HSE06 run on oxygen vacancy (V_O) close to the interface of ZnO(11-20) with amorphous Al2O3, depth in ZnO = 0.6 Å relative to interface 2, first-shell neighbours 1×Al, 3×Zn (remark: one site in one model; one charge is only metastable; this method missed its lab check) finished: ε(+2/+1) − E_VBM, ZnO = 2.73 eV, distance below the ZnO CBM of the Fermi level at which charge states +2 and +1 have equal formation energy = -0.21 eV, Fermi level above the amorphous Al2O3 VBM at which charge states +2 and +1 have equal formation energy = 3.33 eV, EC − Et (+2/+1, a-Al2O3) = 2.10 eV
PBE0-D3(BJ) on r2SCAN+rVV10 geometries run on MgAl2O4 with an amorphous structure, one triplet O2 molecule, guest in the most stable position of one cell, its centre 2.22 Å from the nearest atom of the empty glass, nearest guest–host pair O–O at 2.44 Å (remark: not checked against measurements; a learned potential made the glass; the search can miss sites where the gas takes an electron or reacts) finished: E(host + dissolved gas) − E(host) − E(free gas) = 1.62 eV
vdW-DF2 run on RuCp2 adsorbed on bare Ir(111), coverage 0.98 per nm², intact (remark: the same calculation in r2SCAN+rVV10 missed its lab check; partly dissociated, with a bond stretched by over 18%; at best metastable, as a reacted form is lower in r2SCAN+rVV10) finished: adsorption energy, defined as E(adsorbate/surface) − E(surface) − E(free adsorbate) = -0.78 eV
r2SCAN+rVV10 run on α-cristobalite SiO2(101) with a single-silanol density of 4.9 nm⁻², band of the C-C stretch of CH bonded to two C and Hf (the higher in wavenumber of 2 such; 2 modes per cell) at the reacting site before the step O-Hf(C5H5)(NMe2)(OH)* + H2O → O-Hf(C5H5)(OH)2* + HNMe2 (earlier: HfCp(NMe2)3 binds at O-H and loses NMe2 as HNMe2, then H2O replaces the grafted group's NMe2 with OH, releasing HNMe2), cell area 1.6 nm² finished: mean internuclear distance r of the bonds taking part in the stretch = 1.416 angstrom, bond-projected interatomic force constant in Cartesian coordinates = 28.9 eV/Å²
PBEsol run on hydroxylated m-HfO2(-111) with 2.3 terminal and 2.3 bridging OH groups per nm², band of the antisymmetric Mo-Cl stretch of Cl bonded to Hf and Mo (one mode per cell) at the reacting site after the step O-H* + MoOCl4 → O-MoOCl3* + HCl, cell area 1.3 nm² (remark: not checked against measurements; other bonds also changed, which the equation doesn't show; the product may have lower forms; less sure, as it couples to atoms that were held) finished: integrated IR absorption intensity per cell, polarised along the surface normal = 0.9 km/mol
LAK ΔSCF on r2SCAN geometries run on non-crystalline In-Zn oxide of metal composition In:Zn = 5:1, Zn atom (neighbours O at 1.96 and 1.97 Å; H at 1.64 Å; nearest metal Zn at 2.73 Å; 1.47 Å from the defect) at an O vacancy with one H 2.3 Å away (charge -1; as H on metal; the missing O was bonded to 1 In and 2 Zn; the metals nearest to the vacant site are Zn at 1.5 Å, Zn at 1.6 Å, In at 1.8 Å, In at 3.0 Å and In at 3.7 Å) (remark: not checked against measurements; a learned potential made the glass; it may ionize in a larger cell; metals trap two of the electrons, and in HSE06 such forms are almost never as stable as charge +1; without the cell's charged background, about 0.2 eV higher per unit of positive charge) finished: Zn 2p XPS binding energy shift vs. the mean over Zn atoms in the defect-free film = -0.02 eV
PW6B95-D3(BJ)//ωB97X-D3(BJ) run on the gas-phase protolysis SiF2(CH3)(N(CH3)2) + HF → SiF3N(CH3)2 + CH4 (remark: the same calculation in ωB97M-V missed its lab check on activation energies) finished: singlet TS enthalpy relative to isolated reactants (T = 298 K) = 123.4 kJ mol⁻¹
scalar-relativistic LDA run on lutetium–lead neutral-atom pair in isolation, vs. Ecm, classical scattering on the repulsive part of V(r), lowest state found (remark: not checked against measurements) finished: momentum transfer cross-section σmt at a collision energy of 100 eV = 5.83 Å², momentum transfer cross-section σmt at a collision energy of 300 eV = 3.80 Å², momentum transfer cross-section σmt at a collision energy of 1000 eV = 2.24 Å², momentum transfer cross-section σmt at a collision energy of 3000 eV = 1.31 Å²
rev-vdW-DF2 run on ZrHF3* dissociation to ZrF3* + H* on the (110) face of Al-terminated D0₂₃ (ZrAl3-type) ZrAl3 (remark: this method puts whole depositions too far uphill) finished: reaction energy E_rxn, non-interacting separate adsorbates = 0.55 eV
PBEsol (partly with r2SCAN force constants) + T-matrix and Boltzmann transport run on 4H-SiC (space group P63mc), interstitial Cr, 4H polytype, charge +1, 1 unpaired electron, no free-carrier scattering, 1e20 defects/cm³, averaged over directions (remark: the same calculation in r2SCAN missed its lab check on dopants that give free carriers; the defect's scattering is probably a little low; leaves out scattering by the defect's spin or reorientation) finished: reduction in lattice thermal conductivity at 300 K = 49 %, increase in thermal resistivity at 300 K = 2.2 m K/kW
r2SCAN with a full core hole run on In-Ga-Zn oxide (amorphous, 1:3:2 metal atomic ratio), O atom (of those within 4 Å) whose 1s level changes most at an O vacancy (charge 0) (remark: such values missed their lab check; a learned potential made the glass; some sites include a lasting rearrangement of the glass) finished: O K-edge onset (σ = 0.25 Mb, 1 eV broadening, calibrated to expt. ZnO peak, avg. of 32 sites) = 532.27 eV, lowest site-resolved O K-edge NEXAFS onset (32 sites, threshold of 0.25 Mb, spectra broadened by 1 eV and calibrated to the experimental peak of ZnO) = 531.50 eV, O K-edge onset (σ = 0.25 Mb, 1 eV broadening, calibrated to expt. ZnO peak, max. of 32 sites) = 532.98 eV, 1σ width of the distribution of O K-edge absorption onset energies over 32 sites = 0.37 eV, O K-edge absorption onset averaged over the 10 sites bonded to 2 Ga and 1 Zn (0.25 Mb threshold, 1 eV broadening, calibrated to the measured ZnO peak) = 532.37 eV, O K-edge absorption onset averaged over the 5 sites bonded to 1 Ga and 3 Zn (0.25 Mb threshold, 1 eV broadening, calibrated to the measured ZnO peak) = 532.12 eV
RPBE on rescaled PBEsol geometries run on Rh (space group Fm-3m), solute Cu on the (111) surface, unreconstructed, with the B step (close-packed, with a triangular microfacet), on the vicinal (332) surface with terraces 12.3 Å wide, one Cu per 8.0 Å of step, relative to Cu in place of a top-layer Rh atom in the terrace's middle (remark: not checked against measurements) finished: site energy E_site of an impurity substituting for a host Rh atom in the step-edge row = -0.20 eV, site energy for substitution of a top-layer Rh atom at the foot of the step = 0.29 eV, E_site (solute adatom attached to the step, μ_Rh = E_bulk per atom) = -0.03 eV, terrace adatom site energy E_site (bulk reference for the extra host Rh atom) = 0.51 eV
RPBE//rev-vdW-DF2 run on the reaction Si2H6* → SiH3SiH2* + H* on Ni/Si-terminated NiSi(111) precovered with 1.9 Me-amd per nm², 1.54 nm² cell, Me-amd: N,N'-dimethylacetamidinate (remark: not checked against measurements; an adsorbed state may be short-lived; the layer rearranges into a higher form than its reference, and a lower one may exist; the search may have missed a lower arrangement of the layer) finished: reaction energy E_rxn, non-interacting separate adsorbates = -1.84 eV
transition-state theory on HSE06-D3(BJ) on r2SCAN+rVV10 geometries run on one Cl atom on free-standing monolayer 1H-MoS2 with one S vacancy in the upper face (remark: not checked against measurements; bonds of the sheet break open; new bonds form within the sheet; the guest pulls one of the sheet's atoms from its place; the atom probably desorbs more easily than it passes; rough, by a factor of ten or more; no tunnelling) finished: log10 of the rate of crossing the barrier through the sheet in s⁻¹, from where it lands from above, 25 °C = -96.3, log10 of the rate of crossing the barrier through the sheet in s⁻¹, from where it lands from above, 400 °C = -35.7
r²SCAN run on vanadium disilicide (space group No. 180), F interstitial migration, at the highest-energy transition state for diffusion along [001], F coordinated by 2 Si and 1 V finished: F Bader charge = -1.03 e, F Bader volume = 8.0 Å³
r²SCAN run on non-crystalline In-Ga oxide of metal composition In:Ga = 1:1, O atom (bonded to 1 In and 2 Ga; 2.63 Å from the defect) at an O vacancy holding one H (charge +1; as H on metal; the missing O was bonded to 3 In and 1 Ga; nearest metals Ga at 1.9 Å, In at 2.3 Å, In at 2.6 Å, In at 2.7 Å and Ga at 3.6 Å) (remark: such values missed their lab check; a learned potential made the glass) finished: ¹⁷O quadrupolar coupling constant C_Q = 4.50 MHz, quadrupole asymmetry parameter η = 0.31
r²SCAN run on H interstitial in amorphous In-Si-Zn-O (In:Si:Zn = 3:1:2), mean over O sites with In2Si1Zn1 coordination (remark: a learned potential made the glass; not checked against measurements) finished: energy relative to the mean O site, charge state +1 = 0.44 eV
rev-vdW-DF2 on r2SCAN+rVV10 geometries run on porous organosilica glass (SiCOH) with Me/Si = 2/3 (simulation cell: Si27C18O45H54), reaction Si-O + CH3OH → Si-OCH3 + H-O of one molecule with one Si-O bond, scissile bond of 1.64 Å chosen to give a low-energy transition structure, attacked Si center bearing 3 O and 1 C, departing O 2-fold coordinated by Si with a bond angle of 128° (remark: barely checked against measurements; the glass is a bond-switching model; probably about 0.2 eV too low, to judge by coupled cluster on molecules) finished: transition-state energy relative to the gas-phase molecule and pristine glass = 0.83 eV, ΔE‡ relative to the molecule's lowest minimum beside the bond = 1.21 eV
ωB97M-V/SMD//B3LYP-D4 run on aqueous cleavage of the Si-O bond of Si(C2H5)(CH3)2-OSiH3 (a cluster model of a silylated oxide or low-k film) by water (helped by H3PO4), direct reaction in 1 M etchant without forming an adduct, 3 extra explicit solvent waters (remark: this method missed its lab check) finished: activation free energy at 25 °C (largest rise from the reactants or any earlier minimum) = 99.0 kJ mol⁻¹, per-bond log10 TST rate (rate in s⁻¹) for 1 M etchant at T = 25 °C = -4.5, log_10 of the per-bond second-order Eyring rate constant (M⁻¹ s⁻¹) at 25 °C in the dilute limit = -4.5
r2SCAN-D4//ωB97X-D3(BJ) run on gas-phase protolysis of the iridium amidinate Ir(Me-amd)(CO)2 by HCl to give IrCl(CO)2 + HMe-amd, HMe-amd: N,N'-dimethylacetamidine, Me-amd: N,N'-dimethylacetamidinate (remark: the same calculation in ωB97M-V missed its lab check on transition metals' reaction enthalpies) finished: enthalpy change from reactants to products at 298 K = 61.6 kJ mol⁻¹
PBEsol on rescaled r2SCAN geometries run on ditantalum nitride (space group No. 164), freestanding nanowire (growth direction [2-1-10], diameter 1.15 nm), 24 atoms per unit cell, composition Ta16N8 finished: maximum magnetic moment per atomic site = 0.21 μ_B, minimum local magnetic moment (negative if antiparallel to the largest) = -0.17 μ_B, sum of local magnetic moments per 24-atom cell = 0.14 μ_B
LAK ΔSCF on r2SCAN geometries run on non-crystalline In-Ga oxide of metal composition In:Ga = 1:2, O atom (neighbours Ga at 1.83 Å (which has 4 O), Ga at 1.89 Å (4 O), In at 2.16 Å (4 O)), quenched structure 4, no defects (remark: not checked against measurements; a learned potential made the glass) finished: O 1s XPS binding energy shift vs. the mean over O atoms in the defect-free film = 0.76 eV
rev-vdW-DF2 run on clean (0001) surface of ruthenium, band of the C-H stretch of CH3 bonded to N (the 6th highest in wavenumber of 7 such; 4 modes per cell) at the reacting site after the step Ta(NMe2)5 → Ta(NMe2)4* + NMe2*, cell area 1.0 nm² (remark: not checked against measurements; the product may have lower forms) finished: integrated IR absorption intensity per cell, polarised along the surface normal = 0.2 km/mol
r²SCAN run on In-Ga-Zn oxide (amorphous, 2:1:2 metal atomic ratio), In atom (bonded to 5 O; to 4 O without the defect; 2.66 Å from the defect) at interstitial H (charge -1; as a hydroxyl; nearest metals Zn at 2.5 Å, In at 2.7 Å, In at 2.8 Å, In at 3.0 Å and Zn at 3.1 Å) (remark: such values missed their lab check, which had only other elements; a learned potential made the glass; metals trap two of the electrons, and in HSE06 such forms are almost never as stable as charge +1; includes a lasting rearrangement of the glass) finished: quadrupole coupling constant C_Q of ¹¹⁵In = 209 MHz, quadrupole asymmetry parameter η = 0.52